Relaxed structures from a DFT study of Au on Al's site at the Al core of the 30° Shockley partial in AlSb (F-43m)

They can include metastable forms and reference structures, such as a clean host or a free molecule. Learned potentials proposed many of the starting structures, and made any amorphous part.

The host alone in the dipole's cell (288 Al and 288 Sb atoms), relaxed in r2SCAN:
576
Lattice="23.3494 -21.4254 1.0394 22.1577 21.4254 -0.9375 0 0 17.4789" pbc="T T T"
Sb 13.611 10.252 -0.399
Al 16.154 11.132 -0.262
Al 31.293 11.138 -0.33
Sb 18.73 6.685 -0.211
Sb 26.31 6.668 -0.179
Al 21.26 7.564 -0.176
Al 28.825 7.553 -0.238
Sb 21.23 10.238 -0.191
Sb 28.79 10.225 -0.242
Al 23.755 11.123 -0.186
Sb 16.183 13.814 -0.235
Al 18.722 14.699 -0.157
Al 26.273 14.688 -0.18
Sb 23.871 3.105 -0.091
Al 18.801 4.013 -0.139
Al 26.385 3.996 -0.118
Sb 23.755 13.799 -0.147
Sb 18.791 17.375 -0.064
Sb 26.299 17.364 -0.096
Al 24.001 0.434 0.04
Al 16.573 0.458 0.047
Al 21.329 18.283 -0.037
Sb 14.119 -0.488 0.136
Al 14.142 -3.17 0.3
Al 29.27 -3.117 0.253
Sb 31.911 -7.559 0.422
Sb 34.464 -3.909 0.416
Al 11.685 -6.869 0.5
Al 34.444 -6.612 0.524
Sb 11.712 -4.239 0.508
Sb 9.135 -7.632 0.641
Al 6.643 -3.15 0.772
Al 37.025 -3.064 0.91
Sb 6.697 -0.457 0.932
Al 4.248 0.486 1.045
Sb 44.9 -0.462 1.165
Al 42.4 0.447 1.231
Sb 4.608 3.143 1.32
Sb 37.192 -0.405 1.365
Al 7.176 4.013 1.395
Sb 7.237 6.692 1.496
Al 37.578 4.08 1.615
Sb 37.62 6.742 1.655
Al 9.789 7.55 1.702
Sb 12.44 3.074 1.827
Sb 35.071 3.258 1.809
Al 32.586 7.618 1.804
Sb 32.567 10.278 1.83
Al 12.343 11.174 1.761
Sb 14.911 6.684 1.869
Sb 30.094 6.678 1.938
Sb 17.43 10.247 1.936
Sb 10.437 -0.67 1.998
Al 14.969 4.006 1.953
Al 30.159 4.002 2.004
Sb 22.526 6.672 2.017
Al 17.448 7.57 1.96
Al 25.048 7.556 2.007
Sb 25.013 10.229 1.995
Al 19.964 11.13 1.992
Al 27.531 11.113 1.951
Sb 19.978 13.807 2.031
Sb 27.521 13.785 1.987
Al 22.506 14.698 2.049
Sb 32.74 -0.453 2.119
Sb 20.076 3.115 2.069
Sb 27.653 3.107 2.07
Al 22.599 3.999 2.082
Sb 22.559 17.375 2.141
Al 25.083 18.281 2.117
Sb 25.302 -0.459 2.22
Al 20.238 0.447 2.244
Al 27.813 0.435 2.181
Sb 17.731 -0.45 2.293
Al 12.822 0.448 2.254
Sb 20.401 -18.297 2.395
Al 22.92 -17.39 2.358
Sb 22.991 -14.715 2.441
Al 22.99 -6.688 2.449
Sb 22.928 -4.015 2.376
Al 17.877 -3.123 2.404
Al 25.45 -3.129 2.381
Al 17.972 -13.805 2.505
Al 25.519 -13.823 2.452
Sb 17.976 -11.135 2.533
Sb 25.546 -11.146 2.483
Al 28.078 -10.259 2.531
Al 20.493 -10.248 2.484
Sb 20.47 -7.575 2.466
Sb 28.072 -7.582 2.501
Sb 15.376 -4.032 2.5
Sb 30.564 -4.01 2.48
Al 33.091 -3.076 2.532
Al 15.42 -6.707 2.55
Al 30.605 -6.687 2.582
Al 10.399 -3.285 2.62
Al 35.054 0.719 2.618
Sb 33.165 -11.178 2.69
Al 12.935 -10.29 2.674
Sb 12.921 -7.627 2.71
Sb 35.716 -7.555 2.74
Al 7.873 -6.758 2.841
Sb 7.886 -4.093 2.905
Al 38.265 -6.7 2.98
Al 8.163 0.457 3.002
Sb 38.325 -4.021 3.069
Al 40.887 -3.143 3.169
Sb 3.08 -0.461 3.238
Al 0.588 0.458 3.3
Sb 41.151 -0.473 3.397
Al 38.653 0.4 3.5
Sb 8.501 3.084 3.563
Sb 38.802 3.101 3.749
Al 11.078 3.912 3.944
Sb 11.074 6.617 3.917
Al 36.366 7.61 3.86
Al 33.868 4.178 4.004
Sb 33.828 6.817 3.996
Al 13.609 7.555 4.03
Sb 13.611 10.25 3.972
Al 31.308 11.138 4.036
Al 28.833 7.566 4.127
Sb 28.797 10.238 4.125
Al 16.151 11.138 4.11
Sb 16.173 13.821 4.14
Sb 16.256 3.114 4.179
Sb 31.425 3.107 4.176
Al 18.792 4.002 4.235
Al 26.387 3.997 4.248
Sb 18.724 6.676 4.16
Sb 26.319 6.672 4.188
Al 21.255 7.561 4.195
Sb 21.231 10.237 4.178
Al 23.756 11.126 4.184
Sb 23.766 13.803 4.221
Al 18.713 14.7 4.219
Al 26.288 14.696 4.189
Al 31.52 0.41 4.329
Sb 23.875 3.108 4.275
Sb 18.771 17.376 4.319
Sb 26.342 17.376 4.27
Al 21.307 18.281 4.339
Sb 21.537 -0.454 4.417
Sb 29.019 -0.461 4.412
Al 16.408 0.45 4.446
Al 24.041 0.438 4.396
Sb 24.165 -18.289 4.537
Al 19.145 -17.399 4.596
Al 26.7 -17.385 4.553
Sb 26.78 -14.709 4.641
Al 21.73 -13.823 4.634
Sb 24.258 -7.58 4.643
Sb 19.15 -4.019 4.585
Sb 26.73 -4.023 4.589
Al 21.66 -3.125 4.552
Al 29.256 -3.123 4.63
Sb 13.879 -0.469 4.564
Sb 19.213 -14.719 4.673
Al 29.319 -13.823 4.71
Sb 21.749 -11.145 4.666
Sb 29.359 -11.14 4.729
Al 16.719 -10.255 4.73
Al 24.274 -10.255 4.664
Sb 16.697 -7.585 4.719
Al 19.208 -6.691 4.653
Al 26.787 -6.697 4.671
Al 14.098 -3.139 4.675
Sb 14.213 -11.16 4.827
Al 31.899 -10.251 4.85
Sb 31.916 -7.556 4.791
Sb 34.483 -3.906 4.78
Al 11.625 -6.696 4.877
Al 34.451 -6.612 4.89
Sb 11.591 -3.999 4.892
Sb 9.13 -7.619 5.011
Al 6.709 -3.156 5.137
Sb 6.976 -0.473 5.242
Al 35.115 0.718 5.233
Al 37.066 -3.099 5.258
Al 4.446 0.455 5.376
Sb 44.82 -0.461 5.56
Al 42.321 0.45 5.638
Sb 37.431 -0.473 5.713
Sb 4.639 3.128 5.68
Al 7.195 4.004 5.744
Sb 7.248 6.687 5.853
Al 37.605 4.082 5.954
Sb 37.629 6.743 6.024
Sb 35.116 3.235 6.132
Al 9.795 7.55 6.065
Al 12.343 11.176 6.131
Sb 12.399 3.049 6.22
Sb 14.898 6.665 6.243
Al 32.579 7.628 6.207
Sb 32.565 10.286 6.214
Al 14.946 3.982 6.332
Al 30.148 4.007 6.341
Sb 30.087 6.683 6.307
Al 17.439 7.559 6.33
Sb 17.427 10.238 6.302
Al 27.53 11.109 6.322
Sb 20.083 3.115 6.436
Sb 27.644 3.108 6.439
Al 22.604 3.999 6.45
Sb 22.529 6.672 6.385
Al 25.05 7.555 6.373
Sb 25.012 10.228 6.364
Al 19.962 11.124 6.36
Sb 19.982 13.801 6.396
Sb 27.516 13.779 6.362
Al 22.509 14.697 6.413
Sb 32.96 -0.392 6.472
Sb 22.568 17.374 6.499
Al 25.091 18.286 6.47
Sb 17.762 -0.456 6.594
Sb 25.271 -0.462 6.611
Al 20.261 0.447 6.577
Al 27.77 0.435 6.582
Al 22.907 -17.389 6.732
Sb 20.384 -18.296 6.769
Sb 22.986 -14.713 6.813
Al 25.512 -13.814 6.824
Sb 20.468 -7.575 6.842
Al 22.988 -6.69 6.823
Sb 15.379 -4.038 6.841
Sb 22.924 -4.017 6.752
Sb 30.589 -3.988 6.844
Al 17.88 -3.127 6.758
Al 25.445 -3.131 6.755
Al 12.666 0.43 6.807
Al 17.978 -13.802 6.873
Sb 17.978 -11.132 6.907
Sb 25.547 -11.138 6.852
Al 28.081 -10.251 6.903
Al 20.494 -10.247 6.857
Sb 28.081 -7.571 6.87
Al 15.425 -6.711 6.905
Al 30.617 -6.671 6.949
Al 33.122 -3.041 6.889
Al 12.935 -10.293 7.01
Sb 12.924 -7.631 7.005
Sb 33.167 -11.179 7.058
Sb 35.711 -7.552 7.113
Al 7.868 -6.768 7.22
Al 10.374 -3.279 7.195
Sb 7.864 -4.107 7.313
Al 38.258 -6.695 7.362
Sb 38.305 -4.014 7.468
Sb 3.125 -0.454 7.529
Al 40.865 -3.133 7.552
Al 0.626 0.459 7.615
Al 8.003 0.486 7.558
Sb 10.371 -0.662 7.812
Sb 41.057 -0.456 7.82
Al 38.551 0.475 7.962
Sb 8.463 3.115 7.955
Sb 38.785 3.149 8.134
Al 36.363 7.616 8.227
Al 11.056 3.929 8.326
Al 33.868 4.057 8.347
Sb 11.065 6.628 8.29
Sb 13.612 10.251 8.34
Sb 33.853 6.729 8.353
Al 13.605 7.558 8.4
Al 31.293 11.139 8.409
Sb 16.278 3.115 8.545
Sb 31.391 3.134 8.533
Sb 18.731 6.685 8.528
Al 28.825 7.553 8.501
Sb 21.23 10.238 8.549
Sb 28.789 10.226 8.497
Al 16.155 11.132 8.477
Sb 16.183 13.813 8.505
Al 31.607 0.471 8.615
Sb 23.871 3.105 8.648
Al 18.802 4.013 8.601
Al 26.385 3.996 8.621
Sb 26.309 6.669 8.561
Al 21.261 7.564 8.564
Al 23.755 11.123 8.554
Sb 23.755 13.799 8.593
Al 18.723 14.699 8.583
Al 26.273 14.688 8.559
Sb 26.299 17.364 8.643
Sb 29.098 -0.45 8.745
Sb 18.791 17.375 8.675
Al 21.329 18.283 8.702
Sb 21.489 -0.453 8.799
Al 24.001 0.434 8.78
Al 16.575 0.458 8.787
Sb 24.175 -18.29 8.897
Al 26.711 -17.388 8.908
Al 21.646 -3.124 8.923
Sb 14.12 -0.487 8.877
Al 19.145 -17.393 8.975
Sb 19.212 -14.715 9.046
Sb 26.784 -14.711 9.001
Al 21.73 -13.82 9.007
Sb 21.754 -11.143 9.036
Al 24.277 -10.253 9.035
Sb 24.265 -7.577 9.013
Al 19.195 -6.689 9.025
Al 26.793 -6.69 9.039
Sb 19.132 -4.014 8.958
Sb 26.741 -4.015 8.956
Al 14.142 -3.169 9.04
Al 29.27 -3.117 8.992
Al 29.326 -13.833 9.073
Sb 29.359 -11.148 9.097
Al 16.707 -10.255 9.1
Sb 16.68 -7.582 9.093
Sb 14.191 -11.139 9.197
Al 31.898 -10.254 9.218
Sb 31.911 -7.559 9.161
Al 11.685 -6.869 9.239
Sb 11.712 -4.239 9.248
Sb 34.464 -3.908 9.155
Al 34.444 -6.612 9.263
Sb 9.135 -7.631 9.382
Al 6.643 -3.15 9.512
Al 37.025 -3.065 9.65
Sb 6.697 -0.456 9.672
Al 4.248 0.486 9.784
Sb 44.9 -0.462 9.904
Al 42.4 0.447 9.97
Sb 37.194 -0.405 10.105
Sb 4.608 3.143 10.06
Al 7.176 4.013 10.134
Sb 7.237 6.693 10.235
Al 37.579 4.079 10.354
Sb 37.619 6.741 10.394
Al 9.789 7.551 10.442
Sb 35.071 3.258 10.548
Al 32.586 7.618 10.543
Al 12.344 11.174 10.501
Sb 12.441 3.075 10.566
Sb 14.911 6.684 10.608
Sb 32.567 10.279 10.57
Sb 10.438 -0.67 10.737
Al 14.969 4.007 10.693
Al 30.159 4.002 10.743
Sb 30.094 6.678 10.677
Al 17.449 7.57 10.7
Al 25.048 7.556 10.746
Sb 17.43 10.247 10.675
Sb 25.013 10.23 10.735
Al 19.964 11.13 10.732
Al 27.531 11.114 10.691
Sb 27.521 13.785 10.726
Sb 20.077 3.115 10.808
Sb 27.653 3.107 10.809
Al 22.6 3.999 10.821
Sb 22.526 6.672 10.757
Sb 19.978 13.807 10.77
Al 22.506 14.698 10.788
Sb 32.741 -0.452 10.859
Al 27.813 0.435 10.92
Sb 22.56 17.375 10.88
Al 25.083 18.281 10.856
Sb 25.302 -0.459 10.959
Sb 17.732 -0.45 11.032
Al 12.822 0.448 10.993
Al 20.239 0.447 10.984
Sb 20.401 -18.297 11.134
Al 22.92 -17.39 11.097
Sb 22.928 -4.015 11.115
Al 17.878 -3.123 11.144
Al 25.45 -3.129 11.12
Sb 22.991 -14.714 11.18
Al 17.971 -13.805 11.244
Al 25.519 -13.823 11.192
Sb 25.546 -11.146 11.222
Al 20.493 -10.248 11.223
Sb 20.47 -7.575 11.206
Sb 28.071 -7.582 11.24
Al 22.99 -6.688 11.189
Sb 15.377 -4.032 11.239
Sb 30.564 -4.01 11.219
Sb 17.976 -11.135 11.272
Al 28.078 -10.259 11.27
Al 15.42 -6.707 11.29
Al 30.604 -6.687 11.321
Al 33.091 -3.076 11.271
Sb 33.165 -11.178 11.43
Al 12.935 -10.29 11.414
Sb 12.921 -7.627 11.45
Al 10.4 -3.284 11.359
Al 35.056 0.719 11.358
Sb 35.716 -7.554 11.48
Al 7.873 -6.756 11.581
Sb 7.886 -4.092 11.645
Al 38.266 -6.7 11.719
Al 8.163 0.459 11.741
Sb 38.325 -4.021 11.809
Al 40.887 -3.143 11.908
Sb 3.08 -0.461 11.977
Al 0.587 0.458 12.039
Sb 41.152 -0.473 12.136
Al 38.654 0.399 12.241
Sb 8.501 3.085 12.303
Sb 38.802 3.101 12.488
Al 36.367 7.609 12.6
Al 11.078 3.913 12.684
Al 33.869 4.179 12.744
Sb 11.074 6.617 12.657
Sb 33.828 6.818 12.735
Sb 13.611 10.25 12.712
Al 13.609 7.555 12.769
Al 16.152 11.138 12.849
Al 31.308 11.138 12.775
Sb 16.256 3.113 12.918
Sb 31.426 3.107 12.915
Sb 18.724 6.676 12.9
Sb 26.319 6.671 12.928
Al 21.255 7.561 12.935
Al 28.833 7.566 12.867
Sb 21.231 10.237 12.918
Sb 28.797 10.238 12.865
Al 23.756 11.126 12.924
Sb 16.173 13.821 12.88
Al 26.288 14.696 12.928
Sb 23.875 3.108 13.014
Al 18.792 4.002 12.975
Al 26.387 3.997 12.987
Sb 23.766 13.803 12.961
Al 18.714 14.7 12.958
Sb 26.342 17.377 13.009
Al 24.041 0.438 13.136
Al 31.521 0.411 13.069
Sb 18.772 17.376 13.058
Al 21.308 18.281 13.078
Sb 21.537 -0.454 13.157
Sb 29.02 -0.461 13.151
Al 16.409 0.45 13.185
Sb 24.164 -18.289 13.277
Al 19.145 -17.399 13.336
Al 26.7 -17.385 13.292
Sb 19.15 -4.019 13.325
Sb 26.729 -4.023 13.328
Al 21.66 -3.125 13.292
Sb 13.879 -0.469 13.303
Sb 19.213 -14.72 13.412
Sb 26.78 -14.709 13.381
Al 21.73 -13.823 13.373
Al 29.319 -13.823 13.449
Sb 21.749 -11.145 13.406
Al 24.273 -10.256 13.403
Sb 24.257 -7.58 13.383
Al 19.208 -6.691 13.393
Al 26.786 -6.697 13.411
Al 14.099 -3.139 13.413
Al 29.255 -3.123 13.369
Sb 29.358 -11.14 13.469
Al 16.719 -10.255 13.469
Sb 16.697 -7.586 13.459
Sb 31.916 -7.556 13.53
Sb 34.483 -3.906 13.52
Sb 14.214 -11.16 13.566
Al 31.899 -10.25 13.589
Al 11.625 -6.696 13.617
Al 34.451 -6.611 13.629
Sb 11.591 -3.998 13.632
Sb 9.129 -7.619 13.75
Al 6.709 -3.156 13.877
Al 37.067 -3.098 13.998
Sb 6.976 -0.473 13.981
Al 35.116 0.718 13.973
Al 4.446 0.455 14.115
Sb 44.82 -0.461 14.3
Al 42.322 0.45 14.378
Sb 4.639 3.128 14.419
Sb 37.431 -0.472 14.453
Al 7.195 4.004 14.484
Sb 7.248 6.687 14.592
Al 37.606 4.081 14.694
Sb 37.628 6.743 14.764
Al 9.795 7.551 14.804
Sb 35.116 3.235 14.872
Al 32.58 7.628 14.946
Al 12.343 11.177 14.87
Sb 12.4 3.049 14.959
Sb 14.899 6.665 14.982
Sb 30.088 6.683 15.046
Sb 17.427 10.238 15.042
Sb 32.565 10.286 14.953
Al 14.946 3.982 15.071
Al 30.148 4.007 15.08
Sb 22.529 6.672 15.124
Al 17.439 7.559 15.069
Al 25.05 7.555 15.112
Sb 25.012 10.227 15.104
Al 19.962 11.124 15.1
Al 27.53 11.108 15.062
Sb 19.982 13.801 15.135
Sb 27.515 13.779 15.102
Sb 32.961 -0.392 15.212
Sb 20.083 3.115 15.175
Sb 27.644 3.107 15.179
Al 22.604 3.999 15.189
Al 22.509 14.697 15.153
Sb 22.568 17.374 15.239
Al 25.091 18.286 15.21
Sb 17.761 -0.456 15.333
Al 20.261 0.447 15.316
Al 27.77 0.435 15.322
Sb 25.27 -0.463 15.351
Sb 20.384 -18.296 15.509
Al 22.907 -17.389 15.471
Sb 22.924 -4.017 15.492
Al 17.88 -3.127 15.498
Al 25.445 -3.132 15.494
Al 12.666 0.43 15.546
Sb 22.986 -14.713 15.552
Al 17.978 -13.803 15.612
Al 25.512 -13.814 15.564
Sb 17.978 -11.132 15.647
Sb 25.546 -11.138 15.592
Al 28.08 -10.251 15.642
Al 20.494 -10.248 15.596
Sb 20.467 -7.575 15.582
Sb 28.081 -7.571 15.609
Al 15.426 -6.712 15.644
Al 22.987 -6.69 15.563
Sb 15.379 -4.038 15.58
Sb 30.589 -3.988 15.583
Al 33.122 -3.041 15.629
Al 12.935 -10.293 15.749
Sb 12.924 -7.632 15.744
Al 30.617 -6.671 15.688
Sb 33.167 -11.178 15.797
Sb 35.711 -7.551 15.852
Al 10.374 -3.279 15.934
Al 7.868 -6.768 15.96
Al 38.259 -6.694 16.101
Sb 7.864 -4.107 16.052
Sb 38.306 -4.013 16.207
Al 40.867 -3.132 16.292
Sb 3.125 -0.454 16.269
Al 8.002 0.486 16.297
Al 0.626 0.459 16.354
Sb 10.37 -0.662 16.551
Sb 41.057 -0.456 16.56
Al 38.551 0.475 16.702
Sb 8.463 3.115 16.694
Sb 38.785 3.149 16.874
Sb 11.065 6.628 17.03
Al 36.362 7.615 16.966
Al 11.056 3.928 17.066
Al 33.867 4.056 17.086
Sb 33.853 6.728 17.093
Al 13.605 7.558 17.139
Sb 16.277 3.114 17.285
Sb 31.39 3.134 17.273
Al 31.606 0.471 17.355
Sb 21.489 -0.453 17.538
Sb 29.097 -0.451 17.485
Sb 24.174 -18.29 17.636
Al 26.711 -17.388 17.647
Al 19.145 -17.393 17.715
Sb 26.784 -14.711 17.74
Al 21.73 -13.82 17.746
Sb 19.132 -4.014 17.697
Sb 26.741 -4.015 17.695
Al 21.646 -3.124 17.663
Sb 19.212 -14.715 17.785
Al 29.326 -13.834 17.812
Sb 21.753 -11.144 17.776
Sb 29.359 -11.149 17.836
Al 16.707 -10.255 17.84
Al 24.277 -10.253 17.775
Sb 16.68 -7.582 17.832
Sb 24.265 -7.577 17.752
Al 19.195 -6.689 17.764
Al 26.793 -6.69 17.779
Sb 14.191 -11.139 17.936
Al 31.898 -10.254 17.957
